compound & symmetry & case & theory & remark & result & lab value \\
\hline
CSi$_{3}$V$_{2}$W$_{3}$ & P6$_{3}$/mcm & - & DFT (PBE) & - & calculated E$_{gap}$ 0.00 eV & - \\
L21 AlCu$_{2}$Ti & - & - & DFT (r2SCAN) & - & mass per unit volume 6.27 g/cm^3; ΔE vs. competing phases -21 meV per atom; cohesive energy E$_{c}$ 4.35 eV atom⁻¹; DOS at the Fermi level 0.40 per eV per atom & - \\
B$_{6}$BiGeNa$_{2}$ & P$\bar{3}$m1 & - & r2SCAN+rVV10 & - & enthalpy of formation -0.01 eV atom⁻¹ & - \\
K2NaSb & P63/mmc & - & hybrid DFT (HSE06) & - & calculated minimum direct band gap 0.95 eV & - \\
AlLiS$_{4}$Si & I$\bar{4}$ & - & HSEsol & - & calculated minimum direct band gap 4.14 eV; mass per unit volume 2.24 g/cm^3; ΔE vs. competing phases 20 meV per atom & - \\
Ba$_{4}$F$_{6}$H$_{2}$Pd & I4/mmm & - & G₀W₀@HSE06 & - & lowest direct HSE06+G0W0 bandgap 3.09 eV; difference between the lowest direct and fundamental band gaps (E$_{dir}$ − E$_{g}$) from G₀W₀ on top of HSE06 0.47 eV & - \\
LiLuO$_{2}$ & R$\bar{3}$m & - & hybrid DFT (HSE06) & - & enthalpy of formation -2.92 eV atom⁻¹ & - \\
Na2AgF6 & P21/c & - & r2SCAN+rVV10 & the magnetic order is undecided & net magnetization 0.11 Bohr magnetons per atom & - \\
F$_{6}$FeNaPd & P312 & - & r2SCAN+rVV10 & - & mean atomic volume 12.2 A^3/atom & - \\
CePt$_{2}$ & Fd$\bar{3}$m & - & DFT (PBE) & - & largest site-resolved magnetic moment 0.78 μB; magnetization 0.16 T; absolute value of the spin polarization at E$_{F}$ 79 %; lowest energy among non-FM spin configurations, referenced to FM 11 meV per magnetic atom & - \\
CPV$_{3}$ & Cmcm & - & DFT (r2SCAN) & - & bulk modulus K 238 GPa & - \\
Ni$_{4}$P$_{3}$Si & Pm & no spin & DFT (r2SCAN) & - & shear elastic modulus 69 GPa; tensile modulus 181 GPa & - \\
AlO$_{4}$P & C2/m & no spin & DFT (r2SCAN) & - & calculated E$_{gap}$ 6.21 eV & AlO4P (phase not stated): optical gap = 8.1 eV \\
C$_{2}$CaLiN & Cm & - & DFT (r2SCAN) & - & enthalpy of formation -0.55 eV atom⁻¹ & - \\
cubic Laves phase Co$_{2}$Lu & Fd$\bar{3}$m & - & DFT (PBE) & - & largest site-resolved magnetic moment 1.18 μB; magnetization 0.51 T; absolute value of the spin polarization at E$_{F}$ 65 %; lowest energy among non-FM spin configurations, referenced to FM 30 meV per magnetic atom & - \\
LiZnSb & F-43m & - & DFT (r2SCAN) & - & mass per unit volume 5.28 g/cm^3; ΔE vs. competing phases -48 meV per atom; cohesive energy E$_{c}$ 2.32 eV atom⁻¹ & LiZnSb (GaGeLi type, P63mc): density = 5.222 g/cm³ \\
Sc6FeCo & Amm2 & - & DFT (PBEsol) & - & mass per unit volume 4.12 g/cm^3; DOS at the Fermi level 1.12 per eV per atom & - \\
CdLuMgY & F$\bar{4}$3m & - & DFT (r2SCAN) & - & shear elastic modulus 30 GPa; tensile modulus 76 GPa & - \\
PtTa2S6 & C2/m & - & DFT (r2SCAN) & - & enthalpy of formation -0.99 eV atom⁻¹ & - \\
Ti2Co & I4/mcm & no spin & DFT (PBE) & - & enthalpy of formation -0.27 eV atom⁻¹ & - \\
Hf$_{2}$HgS & R$\bar{3}$m & - & DFT (r2SCAN) & - & enthalpy of formation -0.84 eV atom⁻¹ & - \\
ZnGaSbTe & P3m1 & - & r2SCAN+rVV10 & - & mass per unit volume 5.63 g/cm^3; ΔE vs. competing phases 16 meV per atom; cohesive energy E$_{c}$ 2.86 eV atom⁻¹ & - \\
AgCoF$_{3}$ & R$\bar{3}$ & - & r2SCAN+U & - & mass per unit volume 5.35 g/cm^3 & - \\
Ca$_{3}$InP$_{3}$ & Pnma & - & G₀W₀@r2SCAN & - & minimum direct gap from r²SCAN-based G₀W₀ 2.02 eV; difference between the direct and fundamental band gaps (G0W0 from r2SCAN) 0.00 eV & - \\